Computed values

In2CuNaSe2Te2 [C2]; DFT-r2SCAN; theoretical VBM–CBM gap: 0.66 eV
SnCe [P63/mmc]; DFT-r2SCAN; theoretical VBM–CBM gap: 0.00 eV
Nb2Sn3S10 [C2/m]; r2SCAN+D3(BJ) (remark: doubtful: the cells may differ in a second way, such as a distortion that only some of them made, so their differences needn't come from the stated change); theoretical VBM–CBM gap: 0.19 eV
ZnIr3Re2 [P4/mmm]; DFT-r2SCAN; theoretical VBM–CBM gap: 0.00 eV
Zn3SiO [Imma]; DFT-HSE06; theoretical VBM–CBM gap: 0.00 eV
Ni6MgAs4 [P-6m2]; DFT-r2SCAN; theoretical VBM–CBM gap: 0.00 eV
V2CSb [P63/mmc]; HISS+SOC; theoretical VBM–CBM gap: 0.00 eV
tetragonal NbKO3, +2% (110) biaxial strain, out-of-plane dimension fixed; DFT-HSE06; theoretical VBM–CBM gap: 2.88 eV
MgTaNi2 [P4/mmm]; HSEsol; theoretical VBM–CBM gap: 0.00 eV
GaCdSbS [R3m], (11-20) in-plane biaxial strain of -1.5%; OFR2; theoretical VBM–CBM gap: 0.28 eV
SnMg2Se4 [Fd-3m], (001) in-plane biaxial strain of -0.8%; DFT-r2SCAN (remark: doubtful: the gap is so narrow that the bands may be crossed or inverted); theoretical VBM–CBM gap: 0.05 eV
AlGaSe2 [P-6m2], (0001) in-plane biaxial strain of -2%; HSE06+D3; theoretical VBM–CBM gap: 2.11 eV